Simulation summary

With r2SCAN, we obtain for the CrSnO2 (0001) surface [R-3m] a surface energy of 0.42 J/m^2.
With r2SCAN, we obtain for V [Im-3m] (spin-restricted) a shear modulus G of 29.3 GPa and an elastic modulus (E) of 83.6 GPa. Experiment gives V (Im-3m) a shear modulus of 47 GPa (300 K) and a Young's modulus of 130 GPa (293 K).
Calculations on Ba2Ag2Te3 [C2/m] with HSE06 yield a calculated band gap of 1.92 eV.
Calculations on the ThTaN3 (1 2 1) surface [Pnma] with r2SCAN+rVV10 yield a surface energy of 1.84 J/m^2.